Simulation summary

scalar-relativistic r2SCAN predicts that a pair of neutral B and Sr atoms in vacuum (lowest electronic state found, spin-unrestricted) has an expectation value of S² (0.9 Å apart) of 0.76, an expectation value of S² (1 Å apart) of 0.76, an expectation value of S² (1.1 Å apart) of 0.76, an expectation value of S² (1.2 Å apart) of 0.76, an expectation value of S² (1.3 Å apart) of 0.77 and an expectation value of S² (1.4 Å apart) of 0.77.